- LaInSn2Br8 (P2/m, No. 10): r²SCAN with spin–orbit coupling r2SCAN gap with the coupling 1.97 eV
- MgVPt6 (P4/mmm): r2SCAN meta-GGA states at the Fermi level 0.80 per eV per atom
- Ag2MnHCl6 (Pnnm, No. 58): r²SCAN+U field gradient Vzz (Ag) 0.99 ×10²¹ V/m², field gradient's asymmetry (Ag) 0.09, field gradient Vzz (Mn) 7.02 ×10²¹ V/m², field gradient's asymmetry (Mn) 0.06, quadrupole coupling size (Mn) 56.0 MHz, highest NQR line (Mn) 16.8 MHz
- Mn2Ir5AlB2 (P4/mbm, No. 127): r2SCAN meta-GGA nearest neighbours (Ir–B) 2.15 Å, nearest neighbours (Ir–Al) 2.55 Å, nearest neighbours (Mn–B) 2.60 Å
- β′-MoO3 (P21/c, No. 14): r2SCAN meta-GGA bulk modulus 34 GPa
- KLiMnSe2 (I-4m2, No. 119): HSE06 hybrid DFT calculated band gap 3.01 eV
- Pd3Pt4Sb (I4/mmm, No. 139): r2SCAN meta-GGA energy of formation -0.16 eV/atom
- Au2F5 (C2/c): r2SCAN meta-GGA mean electron mass 1.00 m_e